Calculated properties

compound; space group; system; method; result
HfNiGa; P-62m; +3% biaxial strain in the (0001) plane, other dimensions held; PET-OMat-S (machine-learned potential); "strain energy per atom 24.83 meV/atom; mean biaxial stress (tension positive) 7.915 GPa"
HgO; P3221; +2% uniaxial strain along [11-20]; HSE06+D3; "strain energy per atom 0.517 meV/atom; tension-positive uniaxial stress 0.607 GPa"
chalcopyrite SnZnSb2; -; uniaxially strained by +0.8% along [110]; r²SCAN; "strain energy per atom 0.429 meV/atom; tension-positive uniaxial stress 0.554 GPa"
Fe15Pt; Pm-3m, No. 221; uniaxially strained by -0.5% along [001]; MEAM (force field); "strain energy per atom 0.152 meV/atom; tension-positive uniaxial stress -0.823 GPa"
WBa2O5; Pnma, No. 62; (001) plane strained biaxially by +1.5%; r²SCAN; "strain energy per atom 2.765 meV/atom; mean biaxial stress (tension positive) 2.103 GPa"
Pt7Ni4; P-1; -2% biaxial strain in the (010) plane; MEAM (force field); "strain energy per atom 10.40 meV/atom; mean biaxial stress (tension positive) -6.210 GPa"
NiCoRu2Si4; Cmmm, No. 65; (010) plane strained biaxially by +1.5%; SevenNet-0 (machine-learned potential); "strain energy per atom 3.973 meV/atom; mean biaxial stress (tension positive) 3.370 GPa"
ZrTi2Se5Te; P3m1, No. 156; (0001) plane strained biaxially by +1.5%; r2SCAN+rVV10; "strain energy per atom 3.785 meV/atom; mean biaxial stress (tension positive) 1.853 GPa"
cubic Mg2Ge; -; uniaxially strained by +2% along [001]; PBEsol+D3(BJ); "strain energy per atom 2.572 meV/atom; tension-positive uniaxial stress 2.143 GPa"
MoW3O12; Pmmm, No. 47; (010) plane strained biaxially by +0.8%; vdW-DF; "strain energy per atom 2.240 meV/atom; mean biaxial stress (tension positive) 3.131 GPa"
niccolite (NiAs); -; (0001) plane strained biaxially by +2.25%; CHGNet 0.3.0 (machine-learned potential); "strain energy per atom 6.238 meV/atom; mean biaxial stress (tension positive) 3.027 GPa"
Co2RuMgC; P4/mmm, No. 123; (001)-plane biaxial strain: +3%, cell clamped out of plane; GGA-PBEsol; "strain energy per atom 28.68 meV/atom; mean biaxial stress (tension positive) 12.77 GPa"
TlBa2PCl2; P-6m2, No. 187; (0001)-plane biaxial strain: +4.5%, cell clamped out of plane; r²SCAN; "strain energy per atom 26.40 meV/atom; mean biaxial stress (tension positive) 2.605 GPa"
Ta2SnO6; C2/c; -4.5% biaxial strain in the (010) plane; PET-OMAD-S (machine-learned potential); "strain energy per atom 30.74 meV/atom; mean biaxial stress (tension positive) -8.797 GPa"
Ni4PtFe; C2/m, No. 12; applied [001]–[010] shear of +1.8%; EAM (force field); "strain energy per atom 1.251 meV/atom; shear stress 1.970 GPa"
CoMn; Pm-3m, No. 221; uniaxially strained by +1.5% along [001]; MEAM (force field); "strain energy per atom 0.020 meV/atom; tension-positive uniaxial stress -0.010 GPa"